Formula & System & Theory & Result \\
\hline
gas-phase reaction SiHCl2I + HI → SiHClI2 + HCl & - & ωB97X-D3(BJ) & reacting Si-Cl bond length in reactant 1 2.03 angstrom; Si–Cl Mayer bond order in the first reactant (reacting bond) 1.22; Hirshfeld charge q_Si in reactant 1 0.30 e; length of the hydrogen–iodine bond that reacts in the second reactant 1.61 angstrom; Mayer bond index for the H-I bond that reacts in the second reactant 0.99 \\
saddle point for the gas-phase SiCl2(CH3)2 + Al(CH3)3 → SiCl(CH3)3 + Al(CH3)2Cl ligand-exchange reaction & reaction path with spin multiplicity 1 & ωB97X-D3(BJ) & distance between the Si and Cl atoms of the bond being broken 2.38 angstrom; Mayer bond order of the breaking Si–Cl bond 0.59; distance between the Al and C atoms of the bond being broken 2.13 angstrom; Mayer bond order of the breaking Al–C bond 0.49; Si-C distance (forming bond) 2.15 angstrom; Mayer bond index for the forming Si-C bond 0.69 \\
gas-phase protonolysis TS for SiCl(CH3)3 + HBr → SiBr(CH3)3 + HCl & reaction path with spin multiplicity 1 & ωB97X-D3(BJ) & distance between the Si and Cl atoms of the bond being broken 2.59 angstrom; Mayer bond order of the breaking Si–Cl bond 0.46; distance between the H and Br atoms of the bond being broken 1.84 angstrom; Mayer bond order of the breaking H–Br bond 0.31; Si-Br distance (forming bond) 2.71 angstrom; Mayer bond index for the forming Si-Br bond 0.54 \\
formation of GeH2ClSiHCl2 from SiHCl3 and GeH2 via gas-phase insertion & - & ωB97X-D3(BJ) & Si···Cl distance for the cleaved bond in the product 3.59 angstrom; Mayer bond index for the cleaved Si-Cl bond in the product 0.04; new Si–Ge bond length in the product 2.36 angstrom; Mayer bond order between the newly bonded Si and Ge atoms in the product 0.92; new Ge–Cl bond length in the product 2.16 angstrom; Mayer bond order between the newly bonded Ge and Cl atoms in the product 1.00 \\